Computed values

r2SCAN+rVV10 run on α-cristobalite SiO2(101) with 4.9 single silanols per nm², band of the bend of CH bonded to two C (mixed with the C-C stretch of CH bonded to two C; the 3rd highest in wavenumber of 7 such; one mode per cell) at the reacting site after the step O-H* + SiPh(OMe)3 → O-SiPh(OMe)2* + MeOH, 1.6 nm² cell (remark: not checked against measurements; the product may have lower forms) finished: IIR per cell (E ⊥ surface) = 42 km/mol
r2SCAN+rVV10 run on H-covered Si(001)-2×1, band of the Si-H stretch of SiH bonded to Ge and two Si (one mode per cell) at the reacting site after the step H* + H* → H2(g) (with one atom from each of two neighbouring top atoms that aren't dimerised (SiH-H and GeH-H); each site atom also has an outer H), 2.4 nm² cell (remark: not checked against measurements; this method's intensities are noisy on Si and Ge, and weak ones by twofold or more; the product may have lower forms) finished: IIR per cell (E ⊥ surface) = 18 km/mol
r2SCAN+rVV10 run on β-Si3N4(0001) with 6.0 NH2/nm² and 6.0 NH/nm², band of the Si-N stretch of NH2 bonded to Si (mixed with the motion of the slab's own bonds; 3 modes per cell) at the reacting site before the step N-H* + Hf(NMe2)4 → N-Hf(NMe2)3* + HNMe2, 1.5 nm² cell (remark: not checked against measurements) finished: IIR per cell (E ⊥ surface) = 62 km/mol